Calculated properties

Within r2SCAN+rVV10, Sb2Se3TeY6 in C2/m, #12 is found to have a unscreened plasma energy of free electrons of 3.31 eV, a least unscreened plasma energy over polarisations of 2.83 eV, a lowest plasmon of 15.67 eV, a sunlight absorbed by an opaque piece of 54 %, a daylight through a 10 nm film of 59 % and a width of hyperbolic range of 0.00 eV.
Within DFT (r2SCAN), Au2Sc7Te2 in Imm2, #44 is found to have a colour CIELAB (L*) of 71, a colour CIELAB (a*) of 3, a colour CIELAB (b*) of 8 and a colour CIELAB (C*) of 8.
Within DFT (r2SCAN), Ir4LaY in F-43m, #216 is found to have a states at the Fermi level per eV per atom of its element (La 5d) of 0.40, a states at the Fermi level per eV per atom of its element (La 4f) of 0.028, a states at the Fermi level per eV per atom of its element (Y 4d) of 0.16 and a states at the Fermi level per eV per atom of its element (Ir 5d) of 0.41.
NaCo2(SO3)2(OH)·H2O in P-1 was studied in r2SCAN+U+rVV10, where its density equals 3.20 g/cm³.